First-principles data

HfZrO4 (Pc), Al on Zr's site next to Ti on Hf's site, polar orthorhombic phase, Hf and Zr in alternate (001) planes, charge -2, spin 1/2, about C1 symmetry, nucleus: Zr with 7 O at 2.05 to 2.23 Å, 3.4 Å from the atom with the most spin; r2SCAN on HSE06 geometries (remark: hardly checked against measurements for such a metal; the isotropic part lacks core polarization; in a test radical the isotropic part was over 25% off the all-electron value); ⁹¹Zr anisotropic hyperfine coupling constant b (A∥ = a + 2b): 0.28 MHz
the reaction Mo(CH2CHCH2)Cp(CO)2* → Mo(CH2CCH2)Cp(CO)2* + H* on Mo(321) precovered with 10.8 O per nm², 1.67 nm² cell; RPBE//rev-vdW-DF2 (remark: an adsorbed state may be short-lived; it may split as it lands; the reactant is unbound in this method, so this means little); forward activation barrier from the adsorbed reactant: 1.80 eV